Q: What does r2SCAN give for the (010) surface of LiTlZnSe2 (C2/m) (4.1 Å film)?
A: The ionisation energy is 5.3 eV.

Q: What does TPSS give for a (110)-oriented CsKPdH$_2$ surface (#107) (9.0 Å thin film)?
A: The ionisation energy is 2.9 eV.

Task: estimate the PBEsol result for a (110)-oriented SrLaAuGe surface (#216) (5.3 Å thin film).
Answer: ionisation energy 2.9 eV

Task: estimate the HISS+SOC result for a (0001)-oriented lanthanum sesquioxide surface (#167) (10.3 Å thin film).
Answer: ionisation energy 3.9 eV

Task: estimate the r2SCAN+D3(BJ) result for a sheet of SiTe2 (P21/c) (1 layer).
Answer: ionisation energy 5.3 eV

Q: What does LDA give for a sheet of Pt3S2Se4?
A: The ionisation energy is 6.0 eV.

Q: What does r2SCAN give for a (110)-oriented magnesium tin nitride surface (#122) (8.5 Å thin film)?
A: The ionisation energy is 5.3 eV.

Task: estimate the LDA result for a (010)-oriented In$_4$GaAsSb$_4$ surface (#44) (9.0 Å thin film).
Answer: ionisation energy 4.7 eV

Q: What does HLE17 give for a thin film exposing the (101) face of RbIF (about 8 Å thick, orientation given in the ordered crystal's axes, with cesium in place of the outermost rubidium)?
A: The ionisation energy is 5.4 eV.

Task: estimate the r2SCAN+rVV10 result for a (100)-oriented NaAgIn$_2$Te$_4$ surface (#121) (9.6 Å thin film).
Answer: ionisation energy 4.9 eV

Q: What does HSE12s give for a (010)-oriented ordered Sc$_{0.5}$Ga$_{0.5}$N surface (#12) (4.6 Å thin film) (remark: doubtful: the cell's symmetry or starting geometry may have kept it from a lower structure)?
A: The ionisation energy is 4.1 eV.

Task: estimate the N12-SX result for a (11$\bar{2}$0)-oriented FrPbCO$_3$F surface (#187) (13.5 Å thin film).
Answer: ionisation energy 6.3 eV